Hf2PtS2Se4 in P3m1 by r2SCAN+rVV10 → electron effective mass m* 0.54 m0
Cu3VS2Te2 in Cmm2, #35 by PBEsol → electron effective mass m* 1.29 m0
Ge2Nb2O7 in C2/m, #12 by PBEsol (remark: doubtful) → electron effective mass m* 1.09 m0
Sn2Bi2S5 in Cm by r2SCAN (remark: doubtful: the gap is so narrow that the bands may be inverted) → electron effective mass m* 0.24 m0